crystal; space group; system; theory; remark; structural energy difference relative to the R3m form [meV per atom]
NbS2; Pa-3; -; r2SCAN+rVV10; doubtful: it includes the strain energy of another functional's geometry; 393.7
w-InN; -; -; revTPSS; doubtful: it includes the strain energy of another functional's geometry; -7.62
AgBiTe2; R-3m; started as R-3m; PET-OMAD-S (machine-learned potential); -; -178.6